When ordered K0.5Na0.5BiCl4 in P2/m is calculated with DFT-HSE06, the computed smallest direct gap is 3.38 eV, the computed band-gap energy (incl. SOC) is 2.77 eV and the computed minimum direct band gap with spin-orbit coupling is 2.77 eV.

When CePaN2Te in I4mm is calculated with DFT-HSE06, the computed smallest direct gap is 1.75 eV.